Task: estimate the PBEsol result for ordered CdIn1.5Ga0.5O4 (R-3m).
Answer: ρ 6.839 g cm⁻³, mean nearest-neighbour (NN) spacing 2.101 Å, unit cell dimension a 6.457 Å, cell length c 15.47 Å and mean distance d_avg of the 6 nearest atoms from the Ga site 2.043 Å